Computed values

Calculations on ScYSi2O7 [C2] with PBE yield an avg. NN distance at the Y site (6 neighbors) of 2.291 Å.